r²SCAN+D4 gives the (0001) surface of Hf4AsN4Br2 in R-3m a workfunction of 5.63 eV.
r2SCAN gives Mg2BeSi3P6 in I-42d a shear modulus μ of 45 GPa and a tensile modulus of 116 GPa.
r2SCAN gives VMnCo4Ge2 in I41/amd an incompressibility of 209 GPa.
r2SCAN gives SrFe4O7 in P312 a shear modulus μ of 52 GPa and a tensile modulus of 138 GPa.